{"compound": "free-standing (101) slab of polar orthorhombic (Pca21) HfO2 with 8 cation layers", "system": "polar c axis, 1 NH substituting for O per face in a 36 Å² surface cell", "method": "r2SCAN+rVV10", "remark": "not checked against measurements; it may have no barrier to the lower form; only metastable", "average cation Bader charge in cation layer 7 (counted from the positive polar surface) [e]": 2.62, "average cation Bader charge in cation layer 8 (counted from the positive polar surface) [e]": 2.56}
{"compound": "a free-standing (001) film of 8 cation layers cut from polar orthorhombic (Pca21) Hf0.5Zr0.5O2", "system": "polar axis c, Hf and Zr in alternate planes, with 1 × (OH⁻ added on the positive face and H⁺ added on the negative face) per 26 Å² cell", "method": "r2SCAN+rVV10", "remark": "not checked against measurements", "average cation Bader charge in cation layer 7 (counted from the positive polar surface) [e]": 2.67, "average cation Bader charge in cation layer 8 (counted from the positive polar surface) [e]": 2.62}